DFT results

With SevenNet-l3i5 (machine-learned potential), we obtain for the Co_Mn defect in manganese palladium tin antimonide Mn2Pd4SnSb (#166) (1 in 8) a substitution energy of 0.63 eV.

Calculations on Ge substituting for In in Y4InS2 (P21/m) (1 in 4) with HSE06 yield a density of states within about 0.4 eV of the Fermi energy of 0.495 states/eV per atom.

Calculations on the In_Se⁰ defect (site 7 of 8) in ordered In0.875Ga0.125Se (#156) (48-atom cell) with r²SCAN+D4 (remark: doubtful) yield a net μ_spin per cell of 0.330 μ_B and a largest atomic spin magnetic moment of 0.040 μ_B.

Calculations on Be2 P4 Si1 Sn1 (#82) with HISS yield a calculated E_gap of 1.96 eV.

With PBEsol, we obtain for a C1 Si8 Sn1(11-20) slab (#160) (3.8 Å film) a ⟨dNN⟩ of 2.171 Å, a film thickness t from the outermost nuclear positions of 2.905 Å and a smallest interatomic separation of 1.815 Å.

With HSE06, we obtain for a Pb4 Se2 Sn1 Te3(010) slab (#44) (12.6 Å film) a ⟨dNN⟩ of 2.939 Å, a film thickness t from the outermost nuclear positions of 10.25 Å and a smallest interatomic separation of 2.693 Å.

With optPBE-vdW, we obtain for the Cl_O defect (next to 1 Ni and 2 W) in wolframite nickel(II) tungstate (1 in 16) (remark: not the ground state) a net μ_spin per cell of 7 μ_B and a largest atomic spin magnetic moment of 1.464 μ_B.

Calculations on the vanadium titanium oxide V2TiO5 (#63) with PET-OMat-S (machine-learned potential) yield a VRH shear modulus G of 66.10 GPa, a VRH Young's modulus of 175.9 GPa, a Poisson's ratio (Hill) of 0.331, a longitudinal sound velocity vl (polycrystalline) of 8.088 km/s, a polycrystalline shear wave velocity of 4.067 km/s and a Debye temperature derived from elastic moduli of 594.2 K.